First-principles data

r2SCAN+rVV10 gives a shorted capacitor of monoclinic (P21/c) Hf0.5Zr0.5O2 (001) between N-ended TiN(111) electrodes (8 cation planes thick, ordered alloy, clamped to the polar phase's lattice, twofold axis a along the polar phase's long axis, rock-salt TiN strained to fit the film, abrupt single-domain model, at the wider of its two interfaces) (remark: not checked against measurements; an electrode reconstructed; the film reconstructed here) an interface distance d from the film's terminal cations to the electrode's first atomic layer of 3.42 Å, a rumpling of the electrode's first atomic plane of 0.16 Å, a Bader charge per unit area of the electrode half nearer the interface of -0.23 e/nm², an average net Bader charge of the outermost O in the film of -1.27 e and a z(outermost O) − z(outermost cations) in the film (z pointing outward) of 1.01 Å.